Computed values

ScNbAs2Cl2 (space group P-6m2) was studied in WC, where its average DOS within approximately ±0.2 eV of the Fermi level equals 0.648 states/eV per atom.